Calculated properties

* reaction Ru(CH2CHCHCH2)(PhEt)(g) + 12 HCOOH(g) → Ru(s) + 24 CO(g) + 20 H2(g), PhEt: ethylbenzene: optB88-vdW//rev-vdW-DF2 (remark: this method missed its lab check, putting depositions too far uphill) E_elec(products) − E_elec(reactants) 27.26 eV, Gibbs free energy of reaction at 200 °C and 1 bar partial pressure of each gas 1.54 eV, Gibbs free energy of reaction at 300 °C and 1 bar partial pressure of each gas -2.74 eV, Gibbs free energy of reaction at 400 °C and 1 bar partial pressure of each gas -7.04 eV
* Ir(CH2CHCH2)3(g) + 51/2 O3(g) → Ir(s) + 9 CO2(g) + 51/2 O2(g) + 15/2 H2O(g): rev-vdW-DF2 (remark: this method missed its lab check, putting depositions too far uphill) E_elec(products) − E_elec(reactants) -88.22 eV, Gibbs free energy of reaction at 200 °C and 1 bar partial pressure of each gas -98.45 eV, Gibbs free energy of reaction at 300 °C and 1 bar partial pressure of each gas -100.68 eV, Gibbs free energy of reaction at 400 °C and 1 bar partial pressure of each gas -102.86 eV
* the reaction Rh(hfac)(CO)2(g) + 2 NH3(g) → Rh(s) + CF3CHO(g) + 2 HCN(g) + 3 CO(g) + 1/2 H2(g) + 3 HF(g), hfac: hexafluoroacetylacetonate: optB88-vdW//rev-vdW-DF2 (remark: this method missed its lab check, putting depositions too far uphill) E_elec(products) − E_elec(reactants) 5.19 eV, Gibbs free energy of reaction at 200 °C and 1 bar partial pressure of each gas -0.28 eV, Gibbs free energy of reaction at 300 °C and 1 bar partial pressure of each gas -1.29 eV, Gibbs free energy of reaction at 400 °C and 1 bar partial pressure of each gas -2.30 eV
* reaction MoOF4(g) + 2 H2O(g) → Mo(s) + 3/2 O2(g) + 4 HF(g): optB88-vdW//rev-vdW-DF2 (remark: this method missed its lab check, putting depositions too far uphill) E_elec(products) − E_elec(reactants) 8.80 eV, Gibbs free energy of reaction at 200 °C and 1 bar partial pressure of each gas 7.08 eV, Gibbs free energy of reaction at 300 °C and 1 bar partial pressure of each gas 6.75 eV, Gibbs free energy of reaction at 400 °C and 1 bar partial pressure of each gas 6.42 eV
* reaction Ni(dmap)2(g) + 3 SiH2Cl2(g) → NiSi2(s) + CH3N(CH3)CH2C(CH3)O(g) + CH3NCH2(g) + SiCl2(g) + 3/2 C2H2(g) + 5/2 H2(g) + 4 HCl(g) + H2O(g), dmap: 1-dimethylamino-2-propoxide: optB88-vdW//rev-vdW-DF2 (remark: this method missed its lab check, putting depositions too far uphill) E_elec(products) − E_elec(reactants) 9.05 eV, Gibbs free energy of reaction at 200 °C and 1 bar partial pressure of each gas 2.35 eV, Gibbs free energy of reaction at 300 °C and 1 bar partial pressure of each gas 1.13 eV, Gibbs free energy of reaction at 400 °C and 1 bar partial pressure of each gas -0.09 eV